According to detailed balance with unit sticking on RPBE//rev-vdW-DF2, C2H4 adsorbed on Ir(100) (remark: the same calculation in rev-vdW-DF2 missed its lab check on binding energies) has a desorption rate constant at 200 °C, log10(k/s⁻¹) of 7.4, a desorption rate constant at 300 °C, log10(k/s⁻¹) of 9.0 and a desorption rate constant at 400 °C, log10(k/s⁻¹) of 10.1.

At the detailed balance with unit sticking on optB88-vdW//rev-vdW-DF2 level, H2 adsorbed on RuAl(110) exposing both Al and Ru atoms (remark: the same calculation in rev-vdW-DF2 missed its lab check on binding energies) shows a desorption rate constant at 200 °C, log10(k/s⁻¹) of 7.4, a desorption rate constant at 300 °C, log10(k/s⁻¹) of 8.6 and a desorption rate constant at 400 °C, log10(k/s⁻¹) of 9.4.

At the detailed balance with unit sticking on optB88-vdW//rev-vdW-DF2 level, Al(EtCp)Cl2 adsorbed on Al-terminated NiAl(100) (remark: the same calculation in rev-vdW-DF2 missed its lab check on binding energies; an adsorbate's ring lies on the surface, and has nearly left its metal) shows a desorption rate constant at 200 °C, log10(k/s⁻¹) of -17.7, a desorption rate constant at 300 °C, log10(k/s⁻¹) of -11.4 and a desorption rate constant at 400 °C, log10(k/s⁻¹) of -7.0.

According to detailed balance with unit sticking on optB88-vdW//rev-vdW-DF2, adsorbed C2H2 on Si–Ti-terminated C54-TiSi2(131) (lattice constants ordered a < b < c) (remark: the same calculation in rev-vdW-DF2 missed its lab check on binding energies) has a desorption rate constant at 200 °C, log10(k/s⁻¹) of -12.3, a desorption rate constant at 300 °C, log10(k/s⁻¹) of -7.2 and a desorption rate constant at 400 °C, log10(k/s⁻¹) of -3.6.

According to detailed balance with unit sticking on RPBE//rev-vdW-DF2, CH2CNH on Pt(111) (remark: the same calculation in rev-vdW-DF2 missed its lab check on binding energies) has a desorption rate constant at 200 °C, log10(k/s⁻¹) of 9.9, a desorption rate constant at 300 °C, log10(k/s⁻¹) of 11.4 and a desorption rate constant at 400 °C, log10(k/s⁻¹) of 12.4.